With RPBE, we obtain for the asymmetric 45.0° tilt grain boundary about [110], (-2 2 7)/(-5 5 3) in bcc Mo (remark: not checked against measurements) a GB energy of 2.01 J m-2.

With r²SCAN ΔSCF on r²SCAN+rVV10 geometries, we obtain for a surface Hf atom (bonded to 7 O; 1.9 Å below the adsorbate-free surface's top heavy atom) beside reacted ClF3 (split into ClF2 (on Hf) and F (on Hf)) on hydroxylated monoclinic HfO2(-111), with 2.3 terminal OH and 2.3 bridging OH per nm² (coverage 0.76 per nm²) (remark: its lab check passed, but had no case like this; other products may be lower; less sure for a transition metal in a compound) a Hf 4f7/2 CLS relative to the substrate component of 0.15 eV, a Hf 4f7/2 initial-state shift vs. the substrate line of 0.05 eV and a ΔBE_final(Hf 4f7/2) vs. substrate peak of 0.10 eV.

With r²SCAN-D4/SMD//B3LYP-D4, we obtain for the H₃PO₄-aided reaction of Si(NH₂)(OH)₂-N(SiH₃)₂ (SiN cluster model) with liquid water to break the Si-N bond (3 additional explicit H₂O, etchant at 1 mol L⁻¹, associative reaction path) (remark: this method missed its lab check; the change with temperature is unreliable; ωB97M-V's Si-N barriers are far below those from measured etch rates) a log10(k_Eyring/s⁻¹) per bond at 80 °C with 1 mol/L etchant of 7.9 and a log10(k_Eyring/s⁻¹) per bond at 160 °C with 1 mol/L etchant of 7.6.

Calculations on one H2O molecule in amorphous SiO2 of low density (at one cell's bottleneck, centred 3.04 Å from the nearest atom of the undisturbed glass, closest contact H to O 2.51 Å) with rev-vdW-DF2 on r²SCAN+rVV10 geometries (remark: not checked against measurements; the glass is a bond-switching model; one of the path's saddles is unconfirmed, so the barrier may be too low; a lower path may be missing) yield a bottleneck energy of the easiest permeation path through the glass, relative to the permeant in vacuum of -0.26 eV and a diffusion energy barrier ΔE_diff (top of the easiest pathway through the glass, with the lowest-energy site as zero) of 0.24 eV.

With r²SCAN, we obtain for interstitial Ta diffusion in cubic TiN (Fm3̄m) a Bader charge on Ta at the saddle point of 1.58 e, a transition-state tantalum magnetic moment of 0.0 Bohr magnetons, a relaxation volume at the saddle point of 28.6 Å3, a minimum Ta-N distance at the transition state of 1.94 Å and a minimum Ta-Ti distance at the transition state of 2.30 Å.

Calculations on Coᵢ in wurtzite CdSe (P6₃mc) with r²SCAN+rVV10 yield a distance between Co and its nearest neighbor Se in the +2 charge state of 2.42 Å and a distance between Co and its nearest neighbor Se in the +1 charge state of 2.42 Å.

Calculations on the reaction cyclo[CH2CH2CHCHCH]* → CpH* + H* on Si-terminated TiSi(210) (axes b < c < a) with harmonic transition-state theory on optB88-vdW//rev-vdW-DF2 (remark: the same calculation in rev-vdW-DF2 missed its lab check on barriers) yield a log10(k_f/s⁻¹) at 200 °C of 6.2, a log10(k_f/s⁻¹) at 300 °C of 7.4, a log10(k_f/s⁻¹) at 400 °C of 8.1 and a base-10 logarithm of the per-site reverse rate constant in s⁻¹ at 300 °C and unit coverages of 8.7.

With CCSD(T)//PBE0-D3(BJ), we obtain for the gas-phase reaction AlMeCl2(OMe2) → AlMeCl2 + Me2O a bond dissociation enthalpy, ΔH_298 of 118.9 kJ mol⁻¹.

With RPBE//r²SCAN+rVV10, we obtain for the reaction C4H9* + H2 → C4H10 + H* at a full inhibitor layer of butanethiol (bound by BuSH → C4H9* + S* + ½ H2; 2.7 per nm²) on bare W(110) (1.48 nm² cell) (remark: r2SCAN+rVV10 missed its lab check on layers' densities and losses; a higher saddle may lie on the way) an activation barrier relative to the adsorbed state of 0.11 eV, an E_TS relative to the separated reactants of 0.16 eV and a largest step barrier relative to a minimum on the path of 0.95 eV.

Calculations on the surface reaction CH₃C(C)CH₂_ads → CH₃C(C)CH_ads + H_ads on single-crystal Ru(0001) with RPBE//rev-vdW-DF2 (remark: not checked against measurements) yield a reaction energy E_rxn, non-interacting separate adsorbates of -0.22 eV.

With r²SCAN+rVV10, we obtain for a C atom (bonded to H and 2 C, and to Al of the surface) of intact adsorbed MgCp2 on amorphous Al2O3 with 7.2 OH per nm² (coverage 0.90 per nm²) (remark: one small patch, and a learned potential made the glass; the surface is metastable, as it has a lower form; partly dissociated, with a bond stretched by over 18%; a bond of the surface opens) a length of the C–H bond of 1.09 Å, a smallest bonded C–C distance of 1.45 Å, a largest bond length d(C–C) of 1.46 Å, a length of the C-Al bond to the substrate of 2.08 Å and a height along the surface normal, measured from the adsorbate-free slab's topmost heavy atom of 0.3 Å.

Calculations on solute Mo atoms in cubic Nb (Im3̄m) with PBEsol on r²SCAN geometries (remark: the same calculation in r2SCAN missed its lab check on differences between solutes) yield an activation energy for vacancy-mediated diffusion at equilibrium, referenced to the most stable site of 4.01 eV.